Calculated properties

PdGeS in Pca2_1, #29 / r²SCAN / highest thickness-shear piezoelectric coupling K² 0.6 % / maximum effective transverse piezoelectric stress constant of a clamped thin film 0.63 C m⁻² / (e_31,f²/ε)_max 1.4 GPa
Mg2CdSeS2 in Cmc2_1, #36 / r2SCAN+rVV10 and r2SCAN / highest thickness-shear piezoelectric coupling K² 7.0 % / maximum effective transverse piezoelectric stress constant of a clamped thin film 0.48 C m⁻² / (e_31,f²/ε)_max 3.2 GPa
BaAl2GeS6 in P1, #1 / r²SCAN / highest thickness-shear piezoelectric coupling K² 7.8 % / maximum effective transverse piezoelectric stress constant of a clamped thin film 0.48 C m⁻² / (e_31,f²/ε)_max 1.9 GPa
BaGe4O9 in P321, #150 / r²SCAN / highest thickness-shear piezoelectric coupling K² 0.3 % / maximum effective transverse piezoelectric stress constant of a clamped thin film 0.17 C m⁻² / (e_31,f²/ε)_max 0.3 GPa